Formula  Space group  Case  Theory  Result
Bi2O4Sr  C2/m  substitutional Pb on the Bi site  the study of a defect (r2SCAN+rVV10, against HSE06's band edges, with one trapped carrier's self-interaction removed)  E_f(defect) at EF = (EV + EC)/2 for the most favorable chemical potentials 0.35 eV
Ag2In2SSe3  C2  Na in an interstitial position  the study of a defect (r2SCAN+rVV10, against HSE06's band edges)  E_f(defect) at EF = (EV + EC)/2 for the most favorable chemical potentials 1.00 eV; formation energy of the interstitial with the Fermi level at midgap, referenced to the pure element -1.24 eV
Be2GeN4Si  I-4  substitutional As on the Si site  the study of a defect (r2SCAN, against HSE06's band edges, with one trapped carrier's self-interaction removed)  E_f(defect) at EF = (EV + EC)/2 for the most favorable chemical potentials 1.59 eV
BeCdGe2As4  I-4  interstitial H  the study of a defect (r2SCAN, against HSE06's band edges)  E_f(defect) at EF = (EV + EC)/2 for the most favorable chemical potentials 1.81 eV
CdCu2GeS2Se2  C2  substitutional Cr on the Ge site  the study of a defect (r2SCAN, against HSE06's band edges)  E_f(defect) at EF = (EV + EC)/2 for the most favorable chemical potentials 1.11 eV
wurtzite-stannite copper cadmium germanium sulfide  -  substitutional In on the Cd site  the study of a defect (r2SCAN, against HSE06's band edges)  E_f(defect) at EF = (EV + EC)/2 for the most favorable chemical potentials 0.46 eV
Ag2GeHgS3Se  Cm  substitutional Fe on the Ag site  the study of a defect (r2SCAN, against HSE06's band edges)  E_f(defect) at EF = (EV + EC)/2 for the most favorable chemical potentials 0.08 eV
S3Sb16Se21  P-1  substitutional Li on the Sb site  the study of a defect (r2SCAN+rVV10, against HSE06's band edges)  E_f(defect) at EF = (EV + EC)/2 for the most favorable chemical potentials 0.20 eV
Na2Re3Se6  C2/c  As on Se's site  the study of a defect (r2SCAN+rVV10, against HSE06's band edges)  E_f(defect) at EF = (EV + EC)/2 for the most favorable chemical potentials 0.34 eV
CaGe2O5  P-1  substitutional Na on the Ca site  the study of a defect (r2SCAN, against HSE06's band edges, with one trapped carrier's self-interaction removed)  E_f(defect) at EF = (EV + EC)/2 for the most favorable chemical potentials 0.45 eV
Mg4STe3  Pmm2  substitutional Li on the Mg site  the study of a defect (r2SCAN+rVV10, against HSE06's band edges, with one trapped carrier's self-interaction removed)  E_f(defect) at EF = (EV + EC)/2 for the most favorable chemical potentials 0.21 eV
HfO6Sr4  R-3c  P in an interstitial position  the study of a defect (r2SCAN, against HSE06's band edges)  E_f(defect) at EF = (EV + EC)/2 for the most favorable chemical potentials 3.00 eV; formation energy of the interstitial with the Fermi level at midgap, referenced to the pure element 2.14 eV
Cs2LiVO4  Cmc21  interstitial H  the study of a defect (r2SCAN, against HSE06's band edges)  E_f(defect) at EF = (EV + EC)/2 for the most favorable chemical potentials 1.15 eV
gallium nitride (GaN)  -  substitutional Co on the Ga site  the study of a defect (r2SCAN, against HSE06's band edges)  E_f(defect) at EF = (EV + EC)/2 for the most favorable chemical potentials 2.51 eV
tin disulfide (SnS2)  Fd-3m  substitutional Sb on the Sn site  the study of a defect (r2SCAN, against HSE06's band edges, with one trapped carrier's self-interaction removed)  E_f(defect) at EF = (EV + EC)/2 for the most favorable chemical potentials 0.04 eV
lead(IV) sulfide (PbS2)  I4/mcm  As in an interstitial position  the study of a defect (r2SCAN, against HSE06's band edges)  E_f(defect) at EF = (EV + EC)/2 for the most favorable chemical potentials 1.66 eV; formation energy of the interstitial with the Fermi level at midgap, referenced to the pure element 1.17 eV